Simulation summary

With HSE06, we obtain for Na2Si2Se5 in Cmcm, #63 a calculated band-gap energy of 3.49 eV. With HSE06, we obtain for MgRu2ZnSi2 in P-4m2 a calculated band-gap energy of 0.00 eV. Calculations on Ta2Nb2C3As in P63/mmc, #194 with r²SCAN yield a calculated band-gap energy of 0.00 eV. Calculations on Ge40Sb7 in P31m, #157 with r²SCAN+rVV10 yield a calculated band-gap energy of 0.00 eV. Calculations on NaY2Al3Hf2O12 in I41/acd, #142 with HSE06 yield a calculated band-gap energy of 6.24 eV. Calculations on Al32AsP31 in Pm with an optimally tuned hybrid with spin-orbit coupling yield a calculated band-gap energy of 2.22 eV. With DD-r²SCANH with spin-orbit coupling, we obtain for Zn3Al6SiP4Se8 in P2 a calculated band-gap energy of 3.08 eV. With HSE06, we obtain for copper metavanadate (CuV2O6) in Cmmm, #65 a calculated band-gap energy of 3.59 eV. With r²SCANh, we obtain for Lu4BiTa11O36 in P-1, #2 a calculated band-gap energy of 3.40 eV. Calculations on CaGd2Mg2Si3O12 in I41/acd, #142 with HSE06 yield a calculated band-gap energy of 5.56 eV. Calculations on Pt11Ge6 in Amm2, #38 with r²SCAN yield a calculated band-gap energy of 0.00 eV. With HSE06, we obtain for Li8HfO6 in R-3, #148 a calculated band-gap energy of 7.14 eV. Calculations on KYZrO4 in Pmmn, #59 with HSE06 yield a calculated band-gap energy of 5.85 eV. Calculations on CuIn2PS2 in I-4m2 with HSE06 yield a calculated band-gap energy of 1.04 eV. With HSE06, we obtain for AsS3 in R-3c, #167 a calculated band-gap energy of 3.10 eV. Calculations on BiRu3O9 in R-3, #148 with HSE06+D3 yield a calculated band-gap energy of 1.81 eV.